DFT results

[rev-vdW-DF2 + harmonic transition-state theory] N out-diffusion at the Ti(0001) surface, 1.9 N nm⁻², initial state: lowest-energy site 2.15–4.3 Å deep, final state: lowest-energy site ≤ 2.15 Å deep (remark: this method missed its lab check; magnetic, but relaxed without spin): rate constant at 200 °C expressed as log₁₀(k/s⁻¹) = -9.2, rate constant at 300 °C expressed as log₁₀(k/s⁻¹) = -5.3, rate constant at 400 °C expressed as log₁₀(k/s⁻¹) = -2.6
[BEEF-vdW + harmonic transition-state theory on rescaled rev-vdW-DF2 geometries and vibrations] C diffusion in Ru toward the stepped (10-15) surface, 1.0 C nm⁻², initial state: lowest-energy site 2.15–4.3 Å deep, final state: lowest-energy site ≤ 2.15 Å deep (remark: the same calculation in rev-vdW-DF2 missed its lab check): rate constant at 200 °C expressed as log₁₀(k/s⁻¹) = -3.1, rate constant at 300 °C expressed as log₁₀(k/s⁻¹) = -0.3, rate constant at 400 °C expressed as log₁₀(k/s⁻¹) = 1.7